When intermetallic PdAu2Sn6 (C2/m, No. 12) is calculated with vdW-DF-cx, the density of states within about 0.2 eV of the Fermi level is 0.408 states/eV per atom.

When a slab cut parallel to the (101) plane of intermetallic Sc5Cu4Al (approx. thickness: 13 Å, orientation: {510} (parent cubic basis), substitution: Ag for outermost Cu) is calculated with GAM, the density of states within about 0.2 eV of the Fermi level is 1.011 states/eV per atom, the spin polarisation near the Fermi level is 2.63 % and the largest spin moment on one atom is 0.164 μB.